{"compound": "Y2SnBi", "space_group": "R-3m", "method": "DFT (r2SCAN)", "density [g/cm³]": 6.81, "energy above competing phases [meV/atom]": 107, "states at Fermi level [per eV per atom]": 0.50}
{"compound": "Cu2Ga5O2N", "space_group": "R-3m, rhombohedral", "method": "DFT (r2SCAN)", "density [g/cm³]": 7.09, "energy above competing phases [meV/atom]": 242, "cohesive energy [eV/atom]": 3.89, "states at Fermi level [per eV per atom]": 0.14}
{"compound": "lanthanum iron germanide (LaFe2Ge2)", "space_group": "I4/mmm, tetragonal", "method": "DFT (r2SCAN)", "density [g/cm³]": 7.18, "energy above competing phases [meV/atom]": 43, "cohesive energy [eV/atom]": 4.64, "states at Fermi level [per eV per atom]": 0.55}
{"compound": "Bi2IrVTe6", "space_group": "Pm", "method": "r²SCAN+rVV10", "density [g/cm³]": 7.74, "energy above competing phases [meV/atom]": 154, "cohesive energy [eV/atom]": 3.48, "states at Fermi level [per eV per atom]": 0.08}
{"compound": "iron nickel palladium arsenide (Fe2Ni2PdAs4)", "space_group": "Pmn21, orthorhombic", "method": "r²SCAN+rVV10", "density [g/cm³]": 8.27, "energy above competing phases [meV/atom]": 43, "cohesive energy [eV/atom]": 4.26, "states at Fermi level [per eV per atom]": 0.41}
{"compound": "Zr2SiO6", "space_group": "P-1, triclinic", "method": "DFT (r2SCAN)", "density [g/cm³]": 5.45, "energy above competing phases [meV/atom]": 69, "cohesive energy [eV/atom]": 7.14}
{"compound": "Be2AlGe2N5", "space_group": "P21, monoclinic", "method": "DFT (r2SCAN)", "density [g/cm³]": 4.57, "energy above competing phases [meV/atom]": 21, "cohesive energy [eV/atom]": 5.21}
{"compound": "yttrium bismuth oxide (Y2BiO5)", "space_group": "P21/c, monoclinic", "method": "r²SCAN+rVV10", "density [g/cm³]": 6.77, "energy above competing phases [meV/atom]": 33, "cohesive energy [eV/atom]": 6.08}
{"compound": "RbFeO2", "space_group": "Pna21", "method": "r²SCAN+U", "density [g/cm³]": 4.17, "energy above competing phases [meV/atom]": 7}
{"compound": "Cr5B", "space_group": "Pmmm", "method": "DFT (r2SCAN)", "density [g/cm³]": 6.53, "energy above competing phases [meV/atom]": 49, "cohesive energy [eV/atom]": 4.03, "states at Fermi level [per eV per atom]": 0.22}
{"compound": "intermetallic Y4CoPd11", "space_group": "I4/mmm, tetragonal", "method": "DFT (r2SCAN)", "density [g/cm³]": 9.64, "energy above competing phases [meV/atom]": 34, "cohesive energy [eV/atom]": 4.94, "states at Fermi level [per eV per atom]": 0.29}
{"compound": "SrLa2CuO5", "space_group": "C2/m", "method": "DFT (r2SCAN)", "density [g/cm³]": 6.22, "energy above competing phases [meV/atom]": 29, "cohesive energy [eV/atom]": 5.97}
{"compound": "Pd3TiS4", "space_group": "Pm-3n", "method": "DFT-PBEsol", "density [g/cm³]": 6.02, "energy above competing phases [meV/atom]": 247, "states at Fermi level [per eV per atom]": 0.97}
{"compound": "CoSbO3", "space_group": "Pc, monoclinic", "method": "r²SCAN+U+rVV10", "density [g/cm³]": 6.18, "energy above competing phases [meV/atom]": 105}
{"compound": "strontium indium ruthenium oxide (SrInRuO5)", "space_group": "P-1, triclinic", "method": "DFT (r2SCAN)", "density [g/cm³]": 5.40, "energy above competing phases [meV/atom]": 74, "cohesive energy [eV/atom]": 4.95}
{"compound": "Zn3As2", "space_group": "P42/nmc", "method": "r²SCAN+rVV10", "density [g/cm³]": 5.80, "cohesive energy [eV/atom]": 2.42, "observed": "Zn3As2 (tetragonal): density = 5.528 g/cm³"}
{"compound": "CaAl2HfO6", "space_group": "P21/m", "method": "DFT (r2SCAN)", "density [g/cm³]": 6.25, "energy above competing phases [meV/atom]": 45, "cohesive energy [eV/atom]": 6.71}
{"compound": "praseodymium copper oxide (PrCuO3)", "space_group": "R-3c, rhombohedral", "method": "r²SCAN+U", "density [g/cm³]": 7.38, "energy above competing phases [meV/atom]": 24}
{"compound": "Rh5As4P", "space_group": "P4/mmm, tetragonal", "method": "r²SCAN+rVV10", "density [g/cm³]": 8.92, "energy above competing phases [meV/atom]": 385, "cohesive energy [eV/atom]": 4.75, "states at Fermi level [per eV per atom]": 0.54}
{"compound": "Mn2CN", "space_group": "P-6m2", "method": "DFT (r2SCAN)", "density [g/cm³]": 6.61, "energy above competing phases [meV/atom]": 400, "cohesive energy [eV/atom]": 4.70, "states at Fermi level [per eV per atom]": 0.21}
{"compound": "Cr2Se2S", "space_group": "P-1, triclinic", "method": "r²SCAN+rVV10", "density [g/cm³]": 5.20, "energy above competing phases [meV/atom]": 5, "cohesive energy [eV/atom]": 4.10}
{"compound": "Co3Ga4", "space_group": "P4/mmm", "method": "DFT (r2SCAN)", "density [g/cm³]": 8.34, "energy above competing phases [meV/atom]": -5, "cohesive energy [eV/atom]": 3.85, "states at Fermi level [per eV per atom]": 0.31}
{"compound": "lead manganese zirconium oxide (PbMnZrO5)", "space_group": "R3, rhombohedral", "method": "r²SCAN+U+rVV10", "density [g/cm³]": 7.37, "energy above competing phases [meV/atom]": 61}
{"compound": "manganese scandium selenide (Mn2Sc2Se5)", "space_group": "C2/c, monoclinic", "method": "r²SCAN+rVV10", "density [g/cm³]": 5.00, "energy above competing phases [meV/atom]": 30, "cohesive energy [eV/atom]": 4.69}